KVO2(OH)2 [Fdd2]
functional: HSE06
computed band gap: 5.4 eV